Calculated properties

Task: estimate the PBEsol result for Ni2GeSi (Pmn21).
Answer: average volume per atom 12.5 Å3/atom

Q: What does rev-vdW-DF2 give for 2H-tungsten(IV) telluride?
A: The average volume per atom is 25.7 Å3/atom.

Q: What does PBE+D3(BJ) give for a sheet of WSeS (C2/m) (1 layer)?
A: The ionization energy is 5.31 eV.

Q: What does PBE give for O6Pb2RuSn (I4/m)?
A: The magnetization M is 0.20 μ_B/atom.

Q: What does PBE+D3(BJ) give for a sheet of WTeSe (Pm) (1 layer)?
A: The energy of cleavage is 0.58 J m⁻².

Q: What does r2SCAN give for a (10-11)-oriented FeNi surface (R-3m) (4.3 Å film)?
A: The near-Fermi-level density of states (DOS, window half-width ≈ 0.2 eV) is 0.938 states/eV per atom, the spin polarization around the Fermi energy is -68.50 % and the largest on-site spin moment is 2.971 μB.

Q: What does r2SCAN give for a (100)-oriented Cd2SSe2Zn surface (I-4m2) (8.4 Å film)?
A: The specific surface energy is 0.40 J m⁻².

Q: What does PBE give for the V_As^0 defect (site 1 of 3) in As3In6PSb2 (P3m1) (36-atom cell, from the pure elements) (remark: doubtful)?
A: The defect formation enthalpy ΔH_f is 0.45 eV.

Task: estimate the SevenNet-l3i5+D3(BJ) (machine-learned potential) result for AlAs2Ga10InP10 (P1).
Answer: bulk modulus 69 GPa

Task: estimate the PBEsol result for a neutral H interstitial in Cs2AgYBr6 (Fm-3m) (30-atom cell).
Answer: maximum host-atom displacement 0.121 angstrom

Task: estimate the PBEsol result for a (11-20)-oriented ordered In0.5Al0.5P surface (P3m1) (8.0 Å film).
Answer: ionization energy 5.61 eV

Q: What does MACE-MPA-0+D3(BJ) (machine-learned potential) give for GeN4O2Si2Ti (P1)?
A: The bulk modulus is 56 GPa.